1. amorphous In-Zn-O with In:Zn = 1:2, Zn atom (bonded to 5 O; to 4 O without the defect; 3.45 Å from the defect) at an O vacancy holding one H (charge -1; as H on metal; the missing O was bonded to 2 In and 2 Zn; nearest metals In at 1.9 Å, Zn at 2.1 Å, Zn at 2.1 Å, In at 2.2 Å and Zn at 3.5 Å): r2SCAN (remark: such values missed their lab check; a learned potential made the glass; it may ionize in a larger cell; metals trap two of the electrons, and in HSE06 such forms are almost never as stable as charge +1) electric quadrupole interaction constant C_Q(⁶⁷Zn) -17.7 MHz, quadrupolar asymmetry parameter η_Q 0.55